Calculated properties

With r2SCAN meta-GGA, we obtain for AlMg₂ in P6₃/mmc, No. 194 an ab-plane electron-phonon resistivity at 300 K of 8.056 uOhm cm, a 300 K lattice-scattering resistivity along c of 5.707 uOhm cm, an electron-phonon interaction constant lambda of 0.479 and a conduction-electron mean free path at 300 K of 12.84 nm. With r2SCAN meta-GGA, we obtain for Li2LaAlO4 in I-42m an atomic volume of 11.2 A^3/atom. Calculations on ordered Ba₀.₅Sr₀.₅ScTe₃ in Cm, No. 8 with r2SCAN meta-GGA yield an E_form of -1.45 eV atom⁻¹. With GGA-PBEsol, we obtain for BiPSc₂ in P6₃/mmc, No. 194 (at p = 2 GPa) a lowest zone-center optical phonon frequency (negative if imaginary) of 53.46 cm⁻¹. Calculations on Ca2Si3GeO10 in P-1 with GGA-PBEsol yield a K0 of 155 GPa. With r2SCAN meta-GGA, we obtain for AlNTa in P4/nmm, No. 129 (remark: without LO-TO splitting) a highest-frequency Γ mode without LO–TO splitting of 640 cm⁻¹. Calculations on ScAlN2 in P4/mmm (-0.8% biaxial strain in the (001) plane) with r2SCAN meta-GGA (remark: without LO-TO splitting) yield a highest-frequency Γ mode without LO–TO splitting of 649 cm⁻¹. With GGA-PBEsol, we obtain for Au₂HfMg in P4/mmm, No. 123 an ab-plane ρ × λ of 7.451 10⁻¹⁶ Ω m² and a ρ0 × λ (∥ c) of 12.16 10⁻¹⁶ Ω m². With MS2, we obtain for LiN₃ (lithium azide) in R3̄m, No. 166 a calculated VBM–CBM gap of 4.12 eV. With MACE-MPA-0 (machine-learned potential), we obtain for MgCd4O5 in I-4 (-1.5% uniaxial strain along [001]) an E(ε) − E(0) of 0.346 meV per atom and an applied uniaxial stress (σ > 0 for tension) of -0.450 GPa. Calculations on AlMoNiTa in F4̄3m, No. 216 with HSE06 hybrid DFT yield a Hill-averaged shear modulus GH of 93.90 GPa, a VRH Young's modulus of 243.6 GPa, an elastic constant C11 of 333.5 GPa, an elastic constant C12 of 133.7 GPa, an elastic constant C44 of 90.11 GPa and a VRH Poisson's ratio of 0.297. With PET-MAD-S 1.6 (machine-learned potential), we obtain for AsKLiRb in F4̄3m, No. 216 (remark: without LO-TO splitting) a highest-frequency Γ mode without LO–TO splitting of 146 cm⁻¹. Calculations on GaScTe₃ in Cmc2₁, No. 36 with r2SCAN+D3(BJ) yield a volumetric mass density of 5.316 g/cc, an average nearest-neighbor distance ⟨dNN⟩ of 2.666 Å, an a-axis lattice constant of 4.138 Å, a b-axis lattice constant of 21.88 Å, a length of lattice vector c of 6.864 Å and a ⟨d⟩ from the Ga site to its 4 NNs of 2.631 Å. With SevenNet-l3i5 (machine-learned potential), we obtain for PtRu₃Sc₂ in R3̄m, No. 166 a K0 of 186 GPa. With SevenNet-l3i5 (machine-learned potential), we obtain for ordered Mg₀.₈Zn₀.₂Se in R3m, No. 160 (uniaxial strain ∥ [11̄00]: -1.5%) an E(ε) − E(0) of 0.889 meV per atom and an applied uniaxial stress (σ > 0 for tension) of -0.700 GPa. Calculations on AlPdSb in F4̄3m, No. 216 (cell parameters taken from NiAlSb) with GGA-PBEsol yield a lowest zone-center optical phonon frequency (negative if imaginary) of 220.5 cm⁻¹. Calculations on AgTiZn₂ in Fm3̄m, No. 225 (cell parameters taken from ZrAgZn₂) with PBEsol+SOC yield a density of states N(E) averaged over approximately EF ± 0.2 eV of 0.674 states/eV per atom and an average Fermi velocity of 3.143 10⁵ m/s. With GW (G₀W₀@r2SCAN), we obtain for CuSSe₂SnY in Cc, No. 9 ((100) biaxial strain, ε = +1.2%) a calculated VBM–CBM gap of 1.76 eV. Calculations on AgF₆GaSn in P312, No. 149 with GGA-PBEsol yield an E_form of -2.09 eV atom⁻¹. With GGA-PBEsol, we obtain for ordered Cs₁.₅Rb₀.₅AgP in Pm, No. 6 (remark: doubtful) an electron effective mass m* of 0.42 m_0. Calculations on Cl₄CuLi₃ in I4̄2m, No. 121 with GGA-PBEsol yield a K0 of 31 GPa. With MS0, we obtain for TiIrZnAl in F-43m (-3% uniaxial strain along [111]) an atomic volume of 14.0 A^3/atom. With PBEsol+DMFT, we obtain for HfMnPt₂ in I4/mmm, No. 139 a maximum PM-phase persistent d-shell moment of 3.607 μ_B and a max. instantaneous d moment of 3.743 μ_B. Calculations on BCsN₂Na₂ in I4/mmm, No. 139 with PET-MAD-S 1.6 (machine-learned potential) yield a lowest zone-center optical phonon frequency (negative if imaginary) of 102.7 cm⁻¹.